{"compound": "(001)-oriented orthorhombic Ti5In6 surface", "space_group": "Immm", "system": "thickness t = 13.2 Å", "method": "HSE06", "remark": "doubtful: it includes the strain energy of another functional's geometry", "surface energy [J/m2]": 1.46}
{"compound": "Ti3NSe", "space_group": "Cmcm", "system": "(110) surface, 6.1 Å film", "method": "SevenNet-0 (machine-learned potential)", "surface energy [J/m2]": 1.49}